Simulation summary

When the reaction CCC* → C2* + C* on Mo(321) is calculated with harmonic transition-state theory on optB88-vdW//rev-vdW-DF2 (remark: the same calculation in rev-vdW-DF2 missed its lab check on barriers), the base-10 logarithm of the forward reaction rate constant in s⁻¹ at 200 °C is 8.7, the base-10 logarithm of the forward reaction rate constant in s⁻¹ at 300 °C is 9.5, the base-10 logarithm of the forward reaction rate constant in s⁻¹ at 400 °C is 10.1 and the common logarithm of the rate constant of the back reaction in s⁻¹ per site, at 300 °C and unit coverages is 4.5. We ran harmonic transition-state theory on rev-vdW-DF2 on RuO(C6H6)(a) → Ru(C6H6)(a) + O(a) on the Ru(10-11) facet (remark: this method missed its lab check on barriers; close to its periodic image, so may depend on the cell's size) and found that its base-10 logarithm of the forward reaction rate constant in s⁻¹ at 200 °C is 9.4, its base-10 logarithm of the forward reaction rate constant in s⁻¹ at 300 °C is 10.0, its base-10 logarithm of the forward reaction rate constant in s⁻¹ at 400 °C is 10.4 and its common logarithm of the rate constant of the back reaction in s⁻¹ per site, at 300 °C and unit coverages is 7.4. We ran harmonic transition-state theory on r²SCAN+rVV10//rev-vdW-DF2 on POF3(a) → PF2O(a) + F(a) on the Rh(211) facet (remark: the same calculation in rev-vdW-DF2 missed its lab check on barriers; the slab's lower magnetic state isn't used) and found that its base-10 logarithm of the forward reaction rate constant in s⁻¹ at 200 °C is 11.5, its base-10 logarithm of the forward reaction rate constant in s⁻¹ at 300 °C is 11.8, its base-10 logarithm of the forward reaction rate constant in s⁻¹ at 400 °C is 11.9, its common logarithm of the rate constant of the back reaction in s⁻¹ per site, at 300 °C and unit coverages is 1.1 and its log10 of the reactive sticking coefficient at 300 °C is 0.0.